DFT results

According to DFT-r2SCAN, ScMn₆AlGe₅ [P6̄m2, #187] has a log moment slope with log volume of 1.34 and a hydrostatic bulk modulus of 98.7 GPa.